Calculated properties

Within r²SCAN+rVV10, one HF molecule in amorphous GeSe2 (at one cell's bottleneck, in a ring of 10 Ge and 10 Se atoms, centred 2.55 Å from the nearest atom of the undisturbed glass, closest contact H to Se 2.11 Å) (remark: not checked against measurements; a learned potential made the glass) is found to have an ETS − E_gas for permeation (TS: highest point of the easiest path through the glass, gas: free-gas reference state) of -0.01 eV, an energy barrier for diffusion along the easiest path through the glass (highest point minus lowest-energy site) of 0.44 eV and a zero-point energy (ZPE) correction to the energy barrier for permeation of 0.05 eV.

the aqueous oxidation of the Si-Ge bond of SiH2-Ge on an edge of a ten-atom cage cut from silicon and capped with H, as on a (100) face, with Si elsewhere (a cluster model of SiGe) by HO2⁻ (extra explicit H2O: 3, etchant: 1 mol/L, reaction type: multistep oxidation) was studied in ωB97M-V/SMD//B3LYP-D4 (remark: this method missed its lab check), where its electronic energy ΔE of the prereaction complex referenced to the free reactants equals -27.3 kJ mol⁻¹, its electronic energy of the first transition state (Si-O bond formation) relative to the separated reactants equals -34.2 kJ mol⁻¹, its ΔEel(separated reactants → intermediate adduct) equals -56.8 kJ mol⁻¹, its second-TS electronic energy referenced to the separated reactants, Ge-O forms, Si-Ge breaks and O-O breaks equals -11.8 kJ mol⁻¹ and its electronic energy of the exit-channel complex relative to the separated-reactant asymptote equals -441.3 kJ mol⁻¹.